DFT results

## strontium calcium bismuth oxide Sr2Ca2Bi2O in I4/mmm
G0W0 from r²SCAN results
complexity factor of the holes by G0W0: 1.4
hole mass by G0W0, in the lightest direction: 0.19 mₑ
hole mass by G0W0, in the heaviest direction: 1.45 mₑ
assured complexity factor of the holes by G0W0: 1.4
assured density-of-states mass of the holes by G0W0: 0.34 mₑ

## CsNa2AsO4 in I-42m
r²SCAN results
lattice thermal conductivity in its best direction at 300 K by the Boltzmann equation in r2SCAN: 1.64 W/(m K)